Q: What does DFT-HSE06 give for a complex of a gold substitutional and a selenium substitutional in Si-I (charge 0, spin 1/2, about Cs symmetry, nucleus: Si with 4 Si at 2.36 to 2.37 Å, 3.79 Å from the atom with the most spin, mean of 2 alike) (remark: sensitive to the k-mesh)?
A: The atomic spin population (Voronoi partitioning) is 0.044 electrons, the s-projected spin magnetization within the atom's PAW sphere is 0.003 electrons, the N_p↑ − N_p↓ in the atom's PAW sphere is 0.009 electrons and the N_d↑ − N_d↓ in the atom's PAW sphere is 0.004 electrons.

Q: What does DFT-HSE06 give for N on O's site next to N on O's site in monoclinic ZrO2 (P21/c) (charge +2, spin 1, on the O site with 3 Zr at a mean 2.09 Å and the O site with 3 Zr at a mean 2.09 Å, about C1 symmetry, nucleus: Zr with 5 O at 2.03 to 2.17 Å and 2 N at 2.23 to 2.38 Å, 2.23 Å from the atom with the most spin) (remark: the ground state is unsure)?
A: The atomic spin population (Voronoi partitioning) is 0.096 electrons, the s-projected spin magnetization within the atom's PAW sphere is 0.005 electrons, the N_p↑ − N_p↓ in the atom's PAW sphere is 0.003 electrons, the N_d↑ − N_d↓ in the atom's PAW sphere is 0.060 electrons and the atomic f spin population ρ_f (PAW sphere) is 0.002 electrons.

Q: What does r²SCAN on HSE06 geometries give for a complex of a fluorine-on-oxygen substitution and a nitrogen-on-oxygen substitution in ferroelectric orthorhombic HfO2 (charge -1, spin 1/2, on the O site with 3 Hf at a mean 2.10 Å and the O site with 4 Hf at a mean 2.18 Å, about C1 symmetry, nucleus: Hf with 7 O at 2.04 to 2.24 Å, 3.37 Å from the atom with the most spin) (remark: this charge is never the stable one; the electron may be partly the host's own)?
A: The atomic spin population (Voronoi partitioning) is 0.022 electrons.

Q: What does DD-PBE0 on HSE06 geometries give for a complex of a scandium-on-hafnium substitution and the oxygen vacancy in ordered Hf0.5Zr0.5O2 (Pc) (polar orthorhombic phase, Hf and Zr in alternate (001) planes, charge +2, spin 1/2, on the O site with 2 Hf and 1 Zr at a mean 2.11 Å, about C1 symmetry, nucleus: Hf with 7 O at 2.06 to 2.26 Å, 3.16 Å from the atom with the most spin)?
A: The atomic spin population (Voronoi partitioning) is -0.004 electrons.

Task: estimate the r²SCAN on HSE06 geometries result for a complex of a gallium-on-silicon substitution and the carbon vacancy in 4H-SiC (4H polytype, charge 0, spin 1/2, on the hexagonal site of Si and the quasi-cubic site of C, about Cs symmetry, nucleus: Si with 4 C at 1.88 to 1.91 Å, 3.05 Å from the atom with the most spin).
Answer: atomic spin population (Voronoi partitioning) 0.015 electrons

Q: What does PBEsol on HSE06 geometries give for a complex of a hafnium-on-aluminum substitution and a lanthanum-on-aluminum substitution in corundum (Al2O3) (charge +2, spin 1/2, about C1 symmetry, nucleus: La with 11 O at 2.13 to 3.06 Å, part of the defect, 4.13 Å from the atom with the most spin)?
A: The atomic spin population (Voronoi partitioning) is 0.041 electrons.

Task: estimate the DFT-HSE06 result for a hafnium-on-yttrium substitution in bixbyite Y2O3 (charge 0, spin 1/2, on the Y site with 6 O at a mean 2.28 Å, about C1 symmetry, nucleus: Y with 6 O at 2.23 to 2.43 Å, with the most spin).
Answer: atomic spin population (Voronoi partitioning) 0.167 electrons, s-projected spin magnetization within the atom's PAW sphere 0.008 electrons, N_p↑ − N_p↓ in the atom's PAW sphere 0.027 electrons, N_d↑ − N_d↓ in the atom's PAW sphere 0.074 electrons and atomic f spin population ρ_f (PAW sphere) 0.005 electrons

Task: estimate the DD-PBE0 on HSE06 geometries result for a complex of a magnesium-on-aluminum substitution and a silicon-on-aluminum substitution in wurtzite AlN (P63mc) (charge +1, spin 1/2, about C1 symmetry, nucleus: Si with 4 N at 1.74 to 1.79 Å, part of the defect, 3.78 Å from the atom with the most spin).
Answer: atomic spin population (Voronoi partitioning) 0.000 electrons

Task: estimate the DFT-HSE06 result for a complex of a phosphorus-on-nitrogen substitution and a phosphorus-on-nitrogen substitution in wurtzite GaN (P63mc) (charge +1, spin 1/2, about Cs symmetry, nucleus: Ga with 2 N at 1.87 Å and 2 P at 2.23 Å, 2.23 Å from the atom with the most spin) (remark: this charge is never the stable one).
Answer: atomic spin population (Voronoi partitioning) 0.052 electrons, s-projected spin magnetization within the atom's PAW sphere -0.003 electrons, N_p↑ − N_p↓ in the atom's PAW sphere 0.036 electrons and N_d↑ − N_d↓ in the atom's PAW sphere 0.015 electrons

Task: estimate the DFT-HSE06 result for a complex of a cadmium-on-gallium substitution and an interstitial hydrogen atom in 3C-GaP (charge -1, spin 1/2, about C3v symmetry, nucleus: Ga with 4 P at 2.35 to 2.37 Å and 1 H at 2.57 Å, 2.57 Å from the atom with the most spin, mean of 3 alike) (remark: this charge is never the stable one).
Answer: atomic spin population (Voronoi partitioning) 0.050 electrons, s-projected spin magnetization within the atom's PAW sphere 0.030 electrons, N_p↑ − N_p↓ in the atom's PAW sphere 0.023 electrons and N_d↑ − N_d↓ in the atom's PAW sphere 0.001 electrons

Task: estimate the r²SCAN on HSE06 geometries result for a complex of an aluminum-on-silicon substitution and a fluorine-on-oxygen substitution in tetragonal HfSiO4 (I41/amd) (charge -1, spin 1/2, about Cs symmetry, nucleus: Hf with 7 O at 2.14 to 2.32 Å and 1 F at 2.23 Å, with the most spin) (remark: this charge is never the stable one).
Answer: atomic spin population (Voronoi partitioning) 0.584 electrons

Task: estimate the DD-PBE0 on HSE06 geometries result for Bi on Ge's site next to a vacancy of Ge in diamond-cubic Ge (Fd-3m) (at the measured lattice, charge 0, spin 1/2, about Cs symmetry, nucleus: Ge with 4 Ge at 2.44 to 2.46 Å, 4.18 Å from the atom with the most spin, mean of 2 alike) (remark: probably depends on the cell's size; sensitive to the k-mesh).
Answer: atomic spin population (Voronoi partitioning) 0.017 electrons

Q: What does DFT-HSE06 give for an interstitial iron atom in zinc-blende GaAs (F-43m) (charge +2, spin 2, about C3v symmetry, nucleus: As with 4 Ga at 2.51 to 2.52 Å and 1 Fe at 2.61 Å, 2.61 Å from the atom with the most spin)?
A: The atomic spin population (Voronoi partitioning) is 0.057 electrons, the s-projected spin magnetization within the atom's PAW sphere is 0.002 electrons, the N_p↑ − N_p↓ in the atom's PAW sphere is 0.034 electrons and the N_d↑ − N_d↓ in the atom's PAW sphere is -0.002 electrons.

Task: estimate the DD-PBE0 on HSE06 geometries result for a complex of the phosphorus vacancy and an interstitial hydrogen atom in cubic InP (F-43m) (charge +1, spin 1/2, about Cs symmetry, nucleus: In with 4 P at 2.55 to 2.56 Å, 4.23 Å from the atom with the most spin, mean of 2 alike) (remark: this charge is never the stable one).
Answer: atomic spin population (Voronoi partitioning) 0.019 electrons

Q: What does DFT-HSE06 give for a complex of a boron-on-germanium substitution and an interstitial fluorine atom in zinc-blende Si0.5Ge0.5 (an ordered alloy, charge -1, spin 1/2, about Cs symmetry, nucleus: Si with 4 Ge at 2.36 to 2.41 Å, 2.36 Å from the atom with the most spin, mean of 2 alike) (remark: this charge is never the stable one; probably depends on the cell's size)?
A: The atomic spin population (Voronoi partitioning) is 0.045 electrons, the s-projected spin magnetization within the atom's PAW sphere is 0.008 electrons, the N_p↑ − N_p↓ in the atom's PAW sphere is 0.008 electrons and the N_d↑ − N_d↓ in the atom's PAW sphere is 0.003 electrons.